{"formula": "CoBeSi (cobalt beryllium silicide)", "sg": "No. 62", "xc": "r2SCAN meta-GGA", "V/N [Å3/atom]": 10.8}
{"formula": "Pt2GeAsS2", "sg": "P21", "xc": "r2SCAN meta-GGA", "V/N [Å3/atom]": 17.5}
{"formula": "Ni2MoO6", "sg": "P42/mnm", "xc": "r²SCAN+U", "V/N [Å3/atom]": 10.0}
{"formula": "Co2Pt5Cu", "sg": "I4/mmm", "xc": "r2SCAN meta-GGA", "V/N [Å3/atom]": 13.9}
{"formula": "Co10Ni3Si30 (cobalt nickel silicide)", "sg": "No. 166", "xc": "r2SCAN meta-GGA", "V/N [Å3/atom]": 13.4}
{"formula": "Be13C5N2", "sg": "No. 123", "xc": "r2SCAN meta-GGA", "V/N [Å3/atom]": 7.3}
{"formula": "Sr7Cu16MnO24 (strontium copper manganese oxide)", "sg": "No. 1", "xc": "r²SCAN+U", "V/N [Å3/atom]": 13.0}
{"formula": "BaB8C2N6", "sg": "No. 58", "xc": "r2SCAN meta-GGA", "V/N [Å3/atom]": 13.8}
{"formula": "Ga2TiIr3O12 (gallium titanium iridium oxide)", "sg": "No. 65", "xc": "r2SCAN meta-GGA", "V/N [Å3/atom]": 10.5}
{"formula": "Mg11RuW12O48 (magnesium ruthenium tungsten oxide)", "sg": "No. 3", "xc": "r²SCANh", "V/N [Å3/atom]": 11.0}
{"formula": "Er4Mg3Si2", "sg": "Cmmm", "xc": "r2SCAN meta-GGA", "V/N [Å3/atom]": 23.9}
{"formula": "Fe6Sn2B (iron tin boride)", "sg": "No. 189", "xc": "r2SCAN meta-GGA", "V/N [Å3/atom]": 13.2}
{"formula": "VRe2C2 (vanadium rhenium carbide)", "sg": "No. 194", "xc": "r2SCAN meta-GGA", "V/N [Å3/atom]": 10.6}
{"formula": "ordered Hf0.5Zr3.5Si5Se", "sg": "No. 38", "xc": "r2SCAN meta-GGA", "V/N [Å3/atom]": 17.6}
{"formula": "Cu2(HCO3)(NO3)3", "sg": "No. 4", "xc": "r²SCAN+U+rVV10", "V/N [Å3/atom]": 11.8}
{"formula": "RhAl2", "sg": "I4/mmm", "xc": "r2SCAN meta-GGA", "V/N [Å3/atom]": 14.0}